Calculated properties

At the r2SCAN+rVV10 level, the ZrRh3(100) (Pm-3m)/Bi2MoO6(110) (Pca21) interface shows a shortest distance across the interface of 2.06 Å and a dipole-induced potential shift at the interface of 0.34 eV.

According to r2SCAN with HSE06 band edges, Mo3Ge on InGaAs2(001) (remark: this method failed its lab check) has an electron injection barrier of -0.05 eV and a hole injection barrier of 0.57 eV.